First-principles data

Calculations on a surface Hf atom (bonded to 5 O, and to Cl of the adsorbate; 0.8 Å below the adsorbate-free surface's top heavy atom; Hf-O 1.98 to 2.53 Å, Hf-adsorbate Cl 2.57 Å) beside reacted BCl3 (split into BCl2 (on Hf and O) and Cl (on Hf)) on bare monoclinic HfO2(001) (coverage 0.95 per nm²) with PBEsol ΔSCF on r2SCAN+rVV10 geometries (remark: its lab check passed, but had no case like this; the surface is metastable, as it has a lower form; other products may be lower; less sure for a transition metal in a compound) yield a Hf 4f7/2 binding energy shift relative to the substrate peak of -0.10 eV.